## underdense amorphous InGaZnO4 of density 5.24 g/cm³, In atom (neighbours O at 2.05, 2.10, 2.13, 2.18 and 2.19 Å; nearest metal Zn at 2.99 Å; 4.66 Å from the defect) at an O vacancy holding one H (charge 0; as H on metal; the missing O was bonded to 2 In and 1 Ga; nearest metals Ga at 1.9 Å, In at 2.3 Å, In at 2.4 Å, In at 2.9 Å and Ga at 3.2 Å)
r²SCAN results
remark: a learned potential made the glass; this form is never the stable one in HSE06
s-projected atomic spin population (PAW sphere): 0.004 electrons
atomic p spin population (PAW sphere): 0.001 electrons
net spin of d character in the atom's projector augmented-wave sphere: 0.000 electrons